Simulation summary

With DFT-r2SCAN, we obtain for monoclinic Ni<sub>3</sub>Pt<sub>2</sub>Sc<sub>4</sub> in C2/m a resistivity × MFP, worst axis of 18.5 ×10⁻¹⁶ Ω m².